Computed values

We ran r2SCAN+D3(BJ)-ATM on a (100)-oriented surface of Ga<sub>2</sub>Zn<sub>5</sub>La (Immm, No. 71) (10.1-Å-thick slab) and found that its workfunction is 4.18 eV.
We ran r2SCAN on a (10-10)-oriented surface of Al<sub>2</sub>Cu<sub>3</sub>Ti (P6<sub>3</sub>/mmc, No. 194) (3.5-Å-thick slab) and found that its workfunction is 4.30 eV.